Calculated properties

Rh5Pt2 [I4/mmm, tetragonal]
functional: SevenNet-0 (machine-learned potential)
cell volume per atom: 15 Å^3/atom

ZnGa4As4S [R3m, rhombohedral]
functional: r2SCAN+D3(BJ)-ATM
ΔE_f: -0.5 eV per atom

CdCl2 (cadmium dichloride) [R-3m, rhombohedral], sheet, 2 layers
functional: SevenNet-l3i5+D3(BJ) (machine-learned potential)
energy of cleavage: 0.2 J m⁻²

Ni3GeSi2 [P21/m, monoclinic]
functional: DFT-PBEsol
remark: without LO-TO splitting
highest-frequency Γ mode without LO–TO splitting: 392 cm-1

Ti3TaAl2C2 [P3m1], (11-20) surface, 6.1 Å film
functional: optB88-vdW
remark: doubtful: it includes the strain energy of another functional's geometry
γ_surf: 2.7 J m⁻²

TiCoPdGa [F-43m, cubic]
functional: rVV10
average DOS within approximately ±0.4 eV of the Fermi level: 0.847 states/eV per atom
spin polarization near the Fermi level: -7.80 %
largest local magnetic moment (spin contribution): 0.590 μ_B

MnB4 (manganese tetraboride), (010) film, about 11 Å thick, with Ga for the outermost B
functional: PBEsol+DMFT
largest paramagnetic-state d-shell local moment at long times: 0.437 μ_B
maximum short-time (τ = 0) d-shell moment: 1.861 μ_B
quasi-particle mass in units of the bare band mass: 1.484

AuAlS2(110) surface [P2/c, monoclinic], 9.4 Å film
functional: DFT-HSE06
calculated lowest direct band-gap energy E_dir: 2.131 eV